When Bi3SbTe6 (space group No. 6) is calculated with r²SCAN+D3(BJ), the hole effective mass mh* harmonically averaged over directions is 0.155 m0. When GeC3Si4O16 (space group C2) is calculated with DFT-PBE (remark: doubtful), the hole effective mass mh* harmonically averaged over directions is 5.977 m0.